compound & symmetry & case & functional & calculated band gap [eV] & lab value \\
\hline
InGaAlAs$_3$ & #9 & fixed InGaAlP$_3$ cell & PBE0 & 2.56 & - \\
Ag$_4$Cl$_3$Br & #121 & uniaxial strain ∥ [001]: +1.5% & GFN1-xTB (tight binding) & 2.64 & - \\
L11 PtPd & - & - & HSE06 & 0.00 & - \\
NaSe & #160 & - & PBEsol+D3(BJ)+SOC & 0.21 & - \\
8H-SiC & - & external pressure of 2 GPa & HISS & 3.18 & SiC (8H, P63mc) at ambient pressure: band gap 2.86 eV (indirect, exciton gap) \\
La$_3$Au$_3$SbP$_2$H$_3$ & #146 & - & HSE06 & 0.55 & - \\
B3PAsSb & P3m1 & at 4 GPa & evGW@r2SCAN & 1.12 & - \\
Si3Ge3N8 & R-3m & - & HSE06 & 4.05 & - \\